First-principles data

According to MACE-MPA-0 (machine-learned potential), ZrV2C2 (space group R-3m) has a softest optical mode frequency at q = 0 (negative if unstable) of 138.7 1/cm.

At the DFT-r2SCAN level, Sr$_4$SbTe$_2$Cl (space group I4/mmm, #139) (+1.2% biaxial strain parallel to (100)) shows a unit-cell edge length c of 13.53 Å, a density ρ of 4.260 g/cc, an average nearest-neighbor distance of 3.274 Å, a shortest bond length from Sr to its first coordination sphere of 3.245 Å, a distance from Sr to its farthest first-shell neighbor of 3.521 Å and a strain component in the direction normal to (100) of -0.336 %.

According to DFT-PBEsol, Cs2ThBr2Cl3I (space group Fmm2) (remark: doubtful: the cell and its end members may not have kept one structure) has a mixing enthalpy with respect to I4mm Cs$_2$ThBr$_5$I and I4mm Cs$_2$ThCl$_5$I of 0.970 meV atom⁻¹.

At the DFT-PBEsol level, Ag$_2$SiS$_3$ (space group Cc, #9) (at 2 GPa) shows a distance from S to its farthest first-shell neighbor of 2.502 Å and a volumetric strain of -3.007 %.

At the DFT-r2SCAN level, CsNaNb2O6 (space group Pm) shows an ε$_∞$ (isotropic average) of 3.978 and a directionally averaged long-wavelength refractive index of 1.995.

At the MACE-MPA-0+D3(BJ) (machine-learned potential) level, ScAsS$_4$ (space group P$\bar{1}$, #2) shows a Voigt–Reuss–Hill shear modulus of 15.38 GPa, a Hill-averaged Young's modulus of 39.38 GPa, a frequency of the highest optical mode at Γ in the computed cell of 406.2 1/cm and a polycrystalline Poisson's ratio ν (Hill average) of 0.281.

According to optB86b-vdW, Sr$_2$Ca$_4$TeSe$_4$S (space group C2, #5) has a calculated E$_g$ of 1.90 eV.

According to DFT-r2SCAN, ZrRh$_2$Ni (space group P4/mmm, #123) (remark: without LO-TO splitting) has a top zone-centre optical mode of 230 1/cm.

According to DFT-r2SCAN, LiTaPtCd (space group F-43m) has a density ρ of 12.96 g/cc, an average nearest-neighbor distance of 2.742 Å, a unit-cell parameter a of 6.333 Å and an avg. NN distance at the Cd site (8 neighbors) of 2.742 Å.

At the DFT-PBEsol level, MgLu$_2$O$_4$ (space group Imma, #74) shows a Voigt–Reuss–Hill shear modulus of 52.14 GPa, a Hill-averaged Young's modulus of 139.4 GPa, a polycrystalline Poisson's ratio ν (Hill average) of 0.337, a longitudinal wave velocity of the polycrystalline aggregate of 5.173 km/s and an aggregate shear-wave velocity V$_S$ of 2.566 km/s.

At the optB86b-vdW level, Pb3HgSTe3 (space group R3m) (remark: doubtful: it includes the strain energy of another functional's geometry) shows a formation enthalpy of -0.34 eV per atom.

At the PET-OMAD-S (machine-learned potential) level, Ga3InAsSb2P (space group Pm) shows a formation enthalpy of -0.18 eV per atom.

According to optB88-vdW, TaNb$_3$N$_4$ (space group Cm, #8) (remark: doubtful: it includes the strain energy of another functional's geometry) has a formation enthalpy of -1.53 eV per atom.

According to N12, SrNiCu$_2$ (space group R3m, #160) has a N(E) within ~0.2 eV of E$_F$ of 0.457 states/eV per atom and an average electron speed at the Fermi level of 5.311 10⁵ m/s.

According to DFT-PBEsol, rhombohedral C3 In1 Lu1 N6 (space group #161) has a bulk elastic modulus of 80 GPa.

According to PET-MAD-S 1.6 (machine-learned potential), Ag2AlAsS4 (space group P1) (+0.8% biaxial strain in the (001) plane) has a strain energy of 0.434 meV atom⁻¹ and a ⟨σ$_∥$⟩ (tension positive) of 0.326 GPa.